Calculated properties

formula & symmetry & system & measured & theory & result \\
\hline
(001)-oriented Ga6 Rh1 surface & Ccce & - & - & DFT-r2SCAN & γ_surf 0.68 J m-2 \\
PtAu2Al6 & P-3m1 & - & - & r2SCAN, from the optical spectrum & conduction-electron plasma energy 7.41 eV \\
Hg3 O12 Sr1 Ti4 & R3 & - & - & DFT-r2SCAN & magnetization M 0.00 μB per atom \\
Cu4 Mo1 O5 & I-4 & - & - & DD-RSH-CAM with spin-orbit coupling & theoretical DD-RSH-CAM minimum direct gap minus fundamental gap 0.00 eV \\
(20-21)-oriented Bi1 Mg2 N1 surface & P63/mmc & - & - & DFT-r2SCAN & γ_surf 0.79 J m-2 \\
Bi1 La1 O1 Se2 & R-3m & temperature: 300, grain: 50 & - & r2SCAN+rVV10 & c-axis lattice thermal conductivity at 300 K from the Boltzmann transport equation with r2SCAN 1.17 W/m-K; phonon thermal conductivity at 50 nm grain size normalized to the bulk value (r2SCAN with dispersion, 300 K) 57 % \\
NbP2 (niobium diphosphide) & C2/m & (10-1) face & - & DFT-PBEsol & vacuum work function 5.08 eV \\
Ca10 N7 Sc2 & P-3m1 & - & - & DFT-PBEsol & compression modulus 47 GPa \\
AlB2 & Cmcm & - & AlB2 (hexagonal, P6/mmm): formation enthalpy = -67 kJ/mol & DFT-r2SCAN & heat of formation -0.03 eV/atom \\
Al7 Zr11 & P-31m & - & - & DFT-PBEsol & magnetization M 0.00 μB per atom \\
Li1 S4 Sn2 & Fd-3m & - & - & r2SCAN+rVV10 & atomic volume 21.7 Å³/atom \\
CsNaBi & I4/mmm & - & - & DFT-r2SCAN & ρ 4.54 g/cm³; decomposition energy (negative if stable) 40 meV/atom; energy of cohesion 1.83 eV/atom; density of states at the Fermi level 0.06 per eV per atom \\